DFT results

EV93 run on CaF2 (Pnma) finished: calculated band gap = 8.36 eV [observed: CaF2 (Fm-3m): band gap = 12.5 eV]
HSE06 run on Hg2SSeTeZn (P21) finished: calculated band gap = 0.85 eV